Within r²SCAN+rVV10, Ag3NaCl4 (I-42m) (remark: has imaginary modes) is found to have a wavenumber of the most imaginary phonon mode of -45 1/cm, a max. phonon frequency of 247 1/cm and a maximum longitudinal phonon frequency at the Gamma point of 247 1/cm.
Ta2Ti2Cu3O12 (C2/m) was studied in DFT-r2SCAN (remark: has imaginary modes), where its wavenumber of the most imaginary phonon mode equals -173 1/cm and its max. phonon frequency equals 850 1/cm.